Calculated properties

| Formula | Symmetry | System | Functional | Remark | E<sub>surf</sub> [J m-2] |
|---|---|---|---|---|---|
| monoclinic Cs<sub>2</sub>K<sub>4</sub>O<sub>5</sub>Zn<sub>2</sub>(201) | C2/m, no. 12 | - | r2SCAN | - | 0.42 |
| chalcopyrite silver indium telluride(110) | - | - | r2SCAN+rVV10 | - | 0.39 |
| triclinic Ca<sub>7</sub>N<sub>9</sub>NbSi<sub>2</sub>(11-4) | P-1, no. 2 | - | r2SCAN | - | 1.04 |
| TiSnO4 | P2/c | (010) surface | r2SCAN | - | 1.36 |
| tetragonal BeMgSe<sub>2</sub>(110) | I-42d, no. 122 | - | r2SCAN | - | 0.51 |
| orthorhombic CNiTi<sub>3</sub>(001) | Cmcm, no. 63 | non-spin-polarized | r2SCAN | - | 2.42 |
| orthorhombic As<sub>4</sub>K<sub>2</sub>Zn<sub>5</sub>(001) | Cmcm, no. 63 | - | r2SCAN+rVV10 | - | 0.63 |
| hexagonal barium disilicide(11-22) | P6/mmm, no. 191 | - | r2SCAN | - | 0.45 |
| hexagonal Cu<sub>2</sub>Hf(11-20) | P6/mmm, no. 191 | - | r2SCAN | - | 2.18 |
| Mn5Co3 | Cmmm | (111) surface | r2SCAN | - | 2.56 |
| trigonal As<sub>2</sub>SrZn<sub>2</sub>(20-21) | P-3m1, no. 164 | - | r2SCAN | - | 0.59 |
| monoclinic ScSe<sub>3</sub>Tl<sub>3</sub>(102) | P2<sub>1</sub>/m, no. 11 | - | r2SCAN | - | 0.14 |
| rhombohedral Co<sub>4</sub>MnTi<sub>3</sub>(01-18) | R-3m, no. 166 | - | r2SCAN | - | 2.47 |
| orthorhombic CoNdSi<sub>2</sub>(131) | Cmcm, no. 63 | non-spin-polarized | r2SCAN | - | 1.41 |
| La16MgPd15Sb32 | I-42m | (110) surface | r2SCAN+rVV10 | - | 1.06 |
| monoclinic Al<sub>2</sub>As<sub>4</sub>Ca<sub>3</sub>(001) | C2/c, no. 15 | - | r2SCAN+rVV10 | - | 0.83 |
| Th5AsSe4 | Immm | (105) surface | PBEsol | - | 0.80 |
| trigonal Ni<sub>25</sub>Si<sub>9</sub>(10-11) | P-3, no. 147 | non-spin-polarized | r2SCAN | - | 2.31 |
| orthorhombic HfO<sub>3</sub>Sn(011) | Amm2, no. 38 | - | r2SCAN+rVV10 | perhaps lowered by a distortion | 0.93 |
| tetragonal GeO<sub>2</sub>Sc<sub>2</sub>(101) | I4/mmm, no. 139 | - | r2SCAN | perhaps lowered by a distortion | 0.53 |
| triclinic AsCaP<sub>2</sub>(010) | P-1, no. 2 | - | r2SCAN | - | 0.44 |
| népouite (nickel silicate hydroxide) | P31m, no. 157 | (0001) surface plane | r2SCAN+U+rVV10 | may be polar | 0.50 |
| cubic Ru<sub>16</sub>SbSi<sub>15</sub>(211) | Fm-3m, no. 225 | - | r2SCAN | - | 1.69 |
| cubic Co<sub>2</sub>GeIn(110) | Fm-3m, no. 225 | - | r2SCAN | - | 0.88 |